Simulation summary

Calculations on a neutral Ga-on-Ti antisite in TiFe2Ga (Fm-3m) (32-atom cell) with r2SCAN+rVV10 (remark: doubtful) yield a density of states within about 0.4 eV of the Fermi energy of 0.866 states/eV per atom, a near-E_F spin polarization of -46.29 %, a net spin magnetic moment per cell of 29.07 μB and a max. atomic spin moment m_s of 2.516 μB.

With PET-OMat-S (machine-learned potential), we obtain for Cr4Cu2CN (Pmm2) (remark: doubtful: the cell and its end members may not have kept one structure) a mixing enthalpy with respect to Pmmn Cr2CuN and Pmmn Cr2CuC of -0.303 meV per atom.

With HSE06, we obtain for CdSnS2 (P63mc) a cell parameter a of 4.040 Å, a unit-cell parameter c of 15.12 Å, a density of 4.589 g cm⁻³, an average nearest-neighbor distance of 2.593 Å and a minimum distance between any two atoms of 2.522 Å.

With v2-sregTM, we obtain for Si substituting for P in TiP2O6F2 (P-3) (1 in 6) (remark: doubtful: the moment doesn't fit the electron count, so bands are partly filled on this k-mesh) a net spin magnetic moment per cell of 0.558 μB and a max. atomic spin moment m_s of 0.034 μB.